At the r2SCAN molecular dynamics level, the recoil ejection of Pt from the surface of clean Pt(111) surface (25° off-normal (outward) kick at a random open azimuth to the topmost Pt with 9 Pt-Pt bonds to the surface, 10.52 eV, one trajectory, 0.80 nm² cell, 0 K) shows an E⊥(Pt) at t = 19.34 fs of 8.13 eV, an E⊥(Pt) at t = 37.03 fs of 7.47 eV, an E⊥(Pt) at t = 55.63 fs of 6.59 eV, an E⊥(Pt) at t = 75.39 fs of 5.37 eV, an E⊥(Pt) at t = 100.47 fs of 3.81 eV and an E⊥(Pt) at t = 128.18 fs of 2.54 eV.